With DFT-r2SCAN, we obtain for Ca₂BaF₆ [C2/m] a ΔE(VB1–VB2) of 0.05 eV. Calculations on Zn₃PdMg [P2₁/m] with DFT-r2SCAN yield a spectral extent of optical hyperbolicity of 0.00 eV and an absorptive part ε2 of the interband dielectric function averaged from 800 to 2500 nm of 65. With DFT-r2SCAN, we obtain for TaMgB₄ [P6/mmm] a magnitude of the Ta quadrupole coupling constant of 606 MHz, a highest pure quadrupole resonance frequency of tantalum of 130 MHz, an electric field gradient Vzz at B of 0.68 ×10²¹ V/m², an EFG asymmetry parameter η at the B site of 0.00, a magnitude of the B quadrupole coupling constant of 0.666 MHz and a highest pure quadrupole resonance frequency of boron of 0.333 MHz. With DFT-r2SCAN, we obtain for MoHfGe [Pnma] an elastic modulus c11 of 315 GPa, an elastic modulus c12 of 159 GPa, an elastic modulus c13 of 101 GPa, an elastic modulus c22 of 255 GPa, an elastic modulus c23 of 126 GPa and an elastic modulus c33 of 355 GPa. Calculations on C₇H₈AgN₃O₄ [P1̄] with r2SCAN+rVV10 yield an electron effective mass at 18° from [11̄0] of 3.8 mₑ, an electron effective mass at 7° from [111] of 5.1 mₑ and an electron effective mass at 14° from [101̄] of 6.1 mₑ. With DFT-r2SCAN, we obtain for In₄Y₃ [Immm] an E_form of -0.6 eV atom⁻¹. With DFT-r2SCAN, we obtain for Pt₃CoMn [Cmcm] a mean atomic volume of 14 Å^3/atom. With r2SCAN+rVV10, we obtain for K3NaTe2 [Ibam] an electron effective mass for density of states calculations of 0.26 mₑ, a 300 K effective density of conduction-band states NC of 3.4e+18 cm^-3, an E_CB2 − E_CB1 of 0.88 eV, a hole mass of 3.4 mₑ, a valence-band density-of-states effective mass of 12 mₑ and a valence-band effective DOS at 300 K of 1e+21 cm^-3. With r2SCAN+U, we obtain for Cr₂AsO₆ [P4₂/mnm] an E_form of -1.9 eV atom⁻¹. Calculations on SnRhCa₂O₆ [P2₁/c] with DFT-r2SCAN yield a per-atom electron population of the occupied O(2p) states of 5.1 and a centroid of the occupied O 2p PDOS (E_VBM = 0) of -3.08 eV. With r2SCAN+rVV10, we obtain for Bi₂Y₄AsSe [P2/m] a reflectivity at 450 nm of 38 %, a reflectivity at 550 nm of 34 %, a reflectivity at 633 nm of 34 % and a reflectivity at 650 nm of 35 %. Calculations on RhTb₂Si₃ [P6₃/mmc] with DFT-r2SCAN yield a bulk modulus B of 113 GPa. With r2SCAN+U, we obtain for ScCuLiF₆ [P4₂nm] a shortest Cu–F distance of 1.92 Å, a shortest Li–F distance of 1.98 Å and a shortest Sc–F distance of 1.99 Å. With DFT-r2SCAN, we obtain for ScSbO₃ [R3m] a G of 36.0 GPa, a tensile modulus of 95.0 GPa, a Poisson's ratio σ of 0.32, a ρ_calc of 4.82 g/cm3, a K of 81.5 GPa and a universal anisotropy index A^U of 0.98. Calculations on PtMgCe [P6̄2m] with DFT-r2SCAN yield an interband part of Im ε(ω) at a photon energy of 3 eV of 7.9 and an interband part of Im ε(ω) at a photon energy of 5 eV of 7.5. Calculations on the 193Ir Mössbauer spectrum of AgIrMg₂ [P4/mmm] with DFT-r2SCAN yield an isomer shift at Ir nuclei with respect to a metallic Ir absorber of -0.28 mm/s. With r2SCAN+U+rVV10, we obtain for MnErCsBr₆ [P312] an electron effective mass for density of states calculations of 2.6 mₑ, a 300 K effective density of conduction-band states NC of 1e+20 cm^-3, a CB1–CB2 separation within the CBM spin channel of 0.01 eV, an exchange splitting between the conduction band minima of the two spin channels of 0.04 eV, a hole mass of 7.3 mₑ and a valence-band density-of-states effective mass of 6.6 mₑ. Calculations on Ba3Ge2Bi [Pmc21] with DFT-r2SCAN yield an E_form of -0.8 eV atom⁻¹. Calculations on VCs₂IBr₅ [I4mm] with DFT-HSE06 yield a magnitude of the largest V magnetic moment within atomic spheres of 1.06 μB. Calculations on Mn₄O₉P₂ [P2₁/c] with r2SCAN+U shifted to the HSE06 gap yield a nb(589 nm) of 1.77, a 589 nm refractive index for polarization 20° off the c-axis of 1.77 and a refractive index at 589 nm in a direction 33° from the a axis of 1.78. Calculations on CrZnAl2 [P4/mmm] with DFT-r2SCAN yield a magnetization M of 0.7 Bohr magnetons per atom. With r2SCAN+rVV10, we obtain for Ac₂LaCs₃S₆ [C2/m] an elastic modulus c44 of 21.2 GPa, an elastic modulus c55 of 21.2 GPa, an elastic modulus c66 of 24.7 GPa, an elastic modulus c15 of -8.4 GPa, an elastic modulus c25 of 8.4 GPa and an elastic modulus c35 of 0.0 GPa. With r2SCAN+rVV10, we obtain for CeKCl₅ [C2/c] a convex hull distance ΔE_hull of 53 meV/atom, an E_coh of 3.96 eV atom⁻¹ and a ρ_calc of 2.78 g/cm3. With r2SCAN+rVV10, we obtain for Y₃Se₄ [I4/mmm] a per-atom electron population of the occupied Y(4d) states of 2.0, a per-atom electron population of the occupied Se(4p) states of 4.7 and a DOS-weighted average of E − EF over occupied Se 4p states of -4.06 eV. Calculations on In₄PdSr [Cmcm] with DFT-r2SCAN yield a magnitude of the Pd quadrupole coupling constant of 18.0 MHz and a highest pure quadrupole resonance frequency of palladium of 4.86 MHz. Calculations on Pt₅Ge [C2/m] with DFT-r2SCAN yield a G of 27.0 GPa, a tensile modulus of 78.0 GPa, a Poisson's ratio σ of 0.44, a ρ_calc of 18.9 g/cm3, a K of 220 GPa and a universal anisotropy index A^U of 13. With DFT-r2SCAN, we obtain for Al₂ZnAu₄La [R3̄m] a shortest Au–Al distance of 2.65 Å, a shortest Au–Zn distance of 2.70 Å and a shortest La–Au distance of 3.16 Å. With DFT-r2SCAN, we obtain for Fe₄SrSb₁₂ [Im3̄] a shortest Fe–Sb distance of 2.58 Å and a shortest Sr–Sb distance of 3.45 Å. Calculations on Mn₂MgI₆ [C2/m] with r2SCAN+U+rVV10 yield a valence-band density-of-states effective mass of 2.9 mₑ, a valence-band effective DOS at 300 K of 1.2e+20 cm^-3 and a separation of the two highest valence bands in the VBM spin channel of 0.04 eV. With r2SCAN+U, we obtain for PdCoY₂O₆ [P2₁/c] a B/G of 2.70, a longitudinal sound velocity of 6.56 km/s, a transverse acoustic velocity of 3.27 km/s, a Debye-averaged speed of sound of 3.66 km/s, a Debye temperature (ΘD) of 484 K and a minimum lattice thermal conductivity κ_min of 1.4 W/mK. Calculations on La2MoO6 [C2/c] with DFT-r2SCAN yield a me* at 10° from c of 4.2 mₑ, a CB effective mass me* at 10° from the a* direction of 16 mₑ and an electron effective mass me* along the b direction of 27 mₑ. With DFT-HSE06, we obtain for CoPbKCl₅ [C2/c] a calculated VBM–CBM gap of 4.0 eV.